First-principles data

r2SCAN+rVV10 gives a surface Mo atom (bonded to 10 Mo, and to N of the adsorbate; 0.1 Å above the adsorbate-free surface's top heavy atom; one of 3 alike) beside the adsorbed product of the step Hf(NMe2)4 → Hf(NMe2)3* + NMe2* on bare Mo(110) slab (surface coverage 0.89 nm⁻²) (remark: the product may have lower forms) a shortest bond length Mo-Mo of 2.66 Å, a longest bond length Mo-Mo of 3.20 Å and a bond length Mo-N (to the adsorbate) of 2.18 Å.